DFT results

| Compound | Space group | Case | Theory | Remark | Result |
|---|---|---|---|---|---|
| TaSi2 | P6222 | Be migration by the vacancy mechanism, on Si's site, paired with a vacancy of Si, rich limits set by the pure elements or spontaneous vacancies, ignoring other compounds | r2SCAN meta-GGA | this method missed its lab check; diffusion in real samples may be far faster | Ta-rich activation energy for diffusion via equilibrium vacancies 2.33 eV; Si-rich activation energy for diffusion via equilibrium vacancies 3.02 eV |
| tantalum nitride | P-6m2 | Rh diffusing by the vacancy mechanism, on Ta's site, paired with a vacancy of Ta, rich limits set by the pure elements or spontaneous vacancies, ignoring other compounds | optB86b-vdW on r²SCAN geometries | the same calculation in r2SCAN missed its lab check; diffusion in real samples may be far faster | Ta-rich activation energy for diffusion via equilibrium vacancies 6.40 eV; N-rich activation energy for diffusion via equilibrium vacancies 3.73 eV |
| osmium | P6<sub>3</sub>/mmc | Au diffusing by the vacancy mechanism, on Os's site, paired with a vacancy of Os | optB86b-vdW on r²SCAN geometries | the same calculation in r2SCAN missed its lab check on differences between solutes | diffusion activation energy at the equilibrium vacancy concentration 5.79 eV; diffusion activation energy at constant vacancy concentration 2.48 eV |
| gold | Fm-3m | Cu diffusing by the vacancy mechanism, on Au's site, paired with a vacancy of Au | r2SCAN meta-GGA | this method missed its lab check on differences between solutes | diffusion activation energy at the equilibrium vacancy concentration 0.93 eV; diffusion activation energy at constant vacancy concentration 0.50 eV |
| MoC | P-6m2 | Si migration by the vacancy mechanism, on Mo's site, paired with a vacancy of Mo, rich limits set by the pure elements or spontaneous vacancies, ignoring other compounds | PBEsol on r²SCAN geometries | the same calculation in r2SCAN missed its lab check; diffusion in real samples may be far faster | Mo-rich activation energy for diffusion via equilibrium vacancies 8.54 eV; C-rich activation energy for diffusion via equilibrium vacancies 8.09 eV |
| W | Im-3m | Sb migration by the vacancy mechanism, on W's site, paired with a vacancy of W | RPBE on r²SCAN geometries | the same calculation in r2SCAN missed its lab check on differences between solutes | diffusion activation energy at the equilibrium vacancy concentration 4.55 eV; diffusion activation energy at constant vacancy concentration 1.31 eV |
| tantalum carbide | Fm-3m | Rh diffusing by the vacancy mechanism, on C's site, paired with a vacancy of C, rich limits set by the pure elements or spontaneous vacancies, ignoring other compounds | r2SCAN meta-GGA | this method missed its lab check; diffusion in real samples may be far faster | Ta-rich activation energy for diffusion via equilibrium vacancies 2.99 eV; C-rich activation energy for diffusion via equilibrium vacancies 3.62 eV |
| AlSc | Pm-3m | Hf diffusing by the vacancy mechanism, on Sc's site, paired with a vacancy of Sc, rich limits set by the pure elements or spontaneous vacancies, ignoring other compounds | optB86b-vdW on r²SCAN geometries | the same calculation in r2SCAN missed its lab check; the whole cell distorts, so it may depend on the cell's size; diffusion in real samples may be far faster | Sc-rich activation energy for diffusion via equilibrium vacancies 2.78 eV; Al-rich activation energy for diffusion via equilibrium vacancies 1.83 eV |
| RuTi | Pm-3m | Ga migration by the vacancy mechanism, on Ti's site, paired with a vacancy of Ti, rich limits set by the pure elements or spontaneous vacancies, ignoring other compounds | r2SCAN meta-GGA | this method missed its lab check; an upper bound; diffusion in real samples may be far faster | Ru-rich activation energy for diffusion via equilibrium vacancies 4.98 eV; Ti-rich activation energy for diffusion via equilibrium vacancies 6.68 eV |
| W2C | P-31m | Ge migration by the vacancy mechanism, on W's site, paired with a vacancy of W, rich limits set by the pure elements or spontaneous vacancies, ignoring other compounds | RPBE on r²SCAN geometries | the same calculation in r2SCAN missed its lab check; diffusion in real samples may be far faster | W-rich activation energy for diffusion via equilibrium vacancies 3.16 eV; C-rich activation energy for diffusion via equilibrium vacancies 3.11 eV |
| Nb2N | P-31m | Os migration by the vacancy mechanism, on Nb's site, paired with a vacancy of Nb, rich limits set by the pure elements or spontaneous vacancies, ignoring other compounds | RPBE on r²SCAN geometries | the same calculation in r2SCAN missed its lab check; diffusion in real samples may be far faster | Nb-rich activation energy for diffusion via equilibrium vacancies 5.09 eV; N-rich activation energy for diffusion via equilibrium vacancies 3.87 eV |
| rhodium silicide | Pnma | Sb diffusing by the vacancy mechanism, on Si's site, paired with a vacancy of Si, axes b < a < c, rich limits set by the pure elements or spontaneous vacancies, ignoring other compounds | optB86b-vdW on r²SCAN geometries | the same calculation in r2SCAN missed its lab check; diffusion in real samples may be far faster | Rh-rich activation energy for diffusion via equilibrium vacancies 2.60 eV; Si-rich activation energy for diffusion via equilibrium vacancies 4.17 eV |
| NbSi2 | P6222 | Pt migration by the vacancy mechanism, on Nb's site, paired with a vacancy of Nb, rich limits set by the pure elements or spontaneous vacancies, ignoring other compounds | PBEsol on r²SCAN geometries | the same calculation in r2SCAN missed its lab check; an upper bound; diffusion in real samples may be far faster | Nb-rich activation energy for diffusion via equilibrium vacancies 8.46 eV; Si-rich activation energy for diffusion via equilibrium vacancies 6.48 eV |
| dimolybdenum carbide | Pbcn | Li diffusing by the vacancy mechanism, on Mo's site, paired with a vacancy of Mo, axes a < c < b, rich limits set by the pure elements or spontaneous vacancies, ignoring other compounds | RPBE on r²SCAN geometries | the same calculation in r2SCAN missed its lab check; diffusion in real samples may be far faster | Mo-rich activation energy for diffusion via equilibrium vacancies 4.99 eV; C-rich activation energy for diffusion via equilibrium vacancies 4.72 eV |
| vanadium nitride | P-6m2 | Si diffusing by the vacancy mechanism, on N's site, paired with a vacancy of N, rich limits set by the pure elements or spontaneous vacancies, ignoring other compounds | r2SCAN meta-GGA | this method missed its lab check; a structure wasn't relaxed in its final electronic state; an upper bound; diffusion in real samples may be far faster | V-rich activation energy for diffusion via equilibrium vacancies 4.31 eV; N-rich activation energy for diffusion via equilibrium vacancies 7.02 eV |
| niobium nitride | P-6m2 | Pt diffusing by the vacancy mechanism, on N's site, paired with a vacancy of N, rich limits set by the pure elements or spontaneous vacancies, ignoring other compounds | optB86b-vdW on r²SCAN geometries | the same calculation in r2SCAN missed its lab check; diffusion in real samples may be far faster | Nb-rich activation energy for diffusion via equilibrium vacancies 4.61 eV; N-rich activation energy for diffusion via equilibrium vacancies 7.28 eV |
| Al<sub>3</sub>Ru<sub>2</sub> | I4/mmm | Ag diffusing by the vacancy mechanism, on Al's site, paired with a vacancy of Al, rich limits set by the pure elements or spontaneous vacancies, ignoring other compounds | PBEsol on r²SCAN geometries | the same calculation in r2SCAN missed its lab check; an upper bound; diffusion in real samples may be far faster | Ru-rich activation energy for diffusion via equilibrium vacancies 2.86 eV; Al-rich activation energy for diffusion via equilibrium vacancies 3.98 eV |
| TiSi2 | Cmcm | Al migration by the vacancy mechanism, on Si's site, paired with a vacancy of Si, axes a < c < b, rich limits set by the pure elements or spontaneous vacancies, ignoring other compounds | RPBE on r²SCAN geometries | the same calculation in r2SCAN missed its lab check; diffusion in real samples may be far faster | Ti-rich activation energy for diffusion via equilibrium vacancies 0.76 eV; Si-rich activation energy for diffusion via equilibrium vacancies 1.45 eV |
| AlTi<sub>2</sub>N | P6<sub>3</sub>/mmc | Sb diffusing by the vacancy mechanism, on Al's site, paired with a vacancy of Al | optB86b-vdW on r²SCAN geometries | the same calculation in r2SCAN missed its lab check; diffusion in real samples may be far faster | equilibrium-vacancy diffusion activation energy with μ_Al set to bulk Al 3.50 eV |
| niobium trialuminide | I4/mmm | Ta diffusing by the vacancy mechanism, on Al's site, paired with a vacancy of Al, rich limits set by the pure elements or spontaneous vacancies, ignoring other compounds | optB86b-vdW on r²SCAN geometries | the same calculation in r2SCAN missed its lab check; an upper bound; diffusion in real samples may be far faster | Nb-rich activation energy for diffusion via equilibrium vacancies 2.42 eV; Al-rich activation energy for diffusion via equilibrium vacancies 2.98 eV |
| tungsten disilicide | I4/mmm | Pd diffusing by the vacancy mechanism, on Si's site, paired with a vacancy of Si, rich limits set by the pure elements or spontaneous vacancies, ignoring other compounds | RPBE on r²SCAN geometries | the same calculation in r2SCAN missed its lab check; may not be converged with the cell's size; diffusion in real samples may be far faster | W-rich activation energy for diffusion via equilibrium vacancies 2.09 eV; Si-rich activation energy for diffusion via equilibrium vacancies 2.55 eV |